First-principles data

Q: What does BEEF-vdW give for Al substituting for Ga (site 1 of 3) in Sr2Ir3PtGa4 (P-4m2) (1 in 16) (remark: doubtful: it includes the strain energy of another functional's geometry)?
A: The ΔE_sub is -0.39 eV.